Computed values

r²SCAN on HSE06 geometries gives F replacing O (F$_\text{O}$) in rutile titanium dioxide (charge 0, spin 1/2, about Cs symmetry, nucleus: Ti with 6 O at 1.91 to 2.03 Å, 3.54 Å from the atom with the most spin) (remark: hardly checked against measurements for such a metal; the orbital term is left out, and may be large; in a test radical the isotropic part was over 25% off the all-electron value) an axial ⁴⁷Ti hyperfine coupling b (A∥ = a + 2b) of -0.52 MHz.